When Zn3Pt4Ca2Ge in P-4m2, tetragonal is calculated with r2SCAN, the heat of formation is -0.77 eV atom⁻¹.
We ran r2SCAN on RuFe2Si in F-43m, cubic and found that its heat of formation is -0.32 eV atom⁻¹.
We ran r2SCAN on ScY3C2S2 in P3m1, trigonal and found that its heat of formation is -1.49 eV atom⁻¹.
When HfFeH3 in Cmcm is calculated with r2SCAN, the heat of formation is -0.32 eV atom⁻¹.
We ran r2SCAN on LiInF4 in Pbcn and found that its heat of formation is -2.95 eV atom⁻¹.
We ran r2SCAN on Tl2KCs3F9 in P-3m1, trigonal and found that its heat of formation is -2.55 eV atom⁻¹.
We ran r2SCAN on CrCa6N5 in P63/mcm, hexagonal and found that its heat of formation is -1.03 eV atom⁻¹.
We ran r2SCAN on ZnNiCaSi2 in I-4m2, tetragonal and found that its heat of formation is -0.49 eV atom⁻¹.